rev-vdW-DF2 predicts that RuO4* dissociation to RuO3* + O* on Si/Ru(0001) with 11.8 Si atoms/nm² (in-plane cell area 1.02 nm²) (remark: the layer has a lower arrangement that the search missed; the barrier may be too high, as the path starts above the reactants' lowest state; the saddle has no imaginary mode on a rigid slab; the surface itself rearranges; the layer rearranges into a lower form than its reference) has a Ru-O bond length in the transition state (breaking bond) of 2.53 Å, a net adsorbate charge at the transition state from Bader analysis of -5.15 e and a zero-point energy correction to the forward activation energy of -0.03 eV.